Computed values

Formula  Space group  Functional  Result
Na5BaCl7  #63  r2SCAN+rVV10  Ba 5p PDOS per atom integrated over occupied states 6.0; occupied Ba 5p band center relative to the valence band maximum -10.31 eV; Cl 3p PDOS per atom integrated over occupied states 5.8; occupied Cl 3p band center relative to the valence band maximum -0.90 eV
ordered Hf0.5Ti0.5Pd2  #12  r2SCAN  average Hf Bader charge 1.77 e; average Ti Bader charge 1.52 e; average Pd Bader charge -0.82 e